Computed values

[HSE06 on r²SCAN geometries] interstitial Sr in a-Si:H with 10 at.% H, EF = (E_VBM + E_CBM)/2 (remark: not checked against measurements; a learned potential made the glass; no lower charge was tried): most stable charge state = 0.00 e
[HSE06 on r²SCAN geometries] cubic silicon (Si) (Fd-3m), Ge substituting for Si at the 90° Shockley partial, Burgers vector 1/6⟨112⟩, line along ⟨110⟩, glide plane (111), core structure: glide set, with the single-period reconstruction, one defect per 15.4 Å of line (remark: not checked against measurements): most stable charge state (at the core, Fermi level at mid-gap) = 0.00 e, most stable charge state (in the bulk, Fermi level at mid-gap) = 0.00 e
[HSE06 on r²SCAN geometries] SiC (P63mc), P on C's site at the C core of the basal 90° Shockley partial, 4H polytype, Burgers vector 1/3⟨1-100⟩, line along ⟨11-20⟩, glide plane (0001), core structure: glide set, with the double-period reconstruction, one defect per 12.3 Å of line (remark: not checked against measurements): most stable charge state (at the core, Fermi level at mid-gap) = 1 e, most stable charge state (in the bulk, Fermi level at mid-gap) = 1 e, transition level above the bulk valence band (+1/-1, at the core) = 2.66 eV
[PBEsol on r²SCAN geometries] excess Zn atom in non-crystalline SnO2, EF = (E_VBM + E_CBM)/2 (remark: not checked against measurements; a learned potential made the glass): most stable charge state = 2 e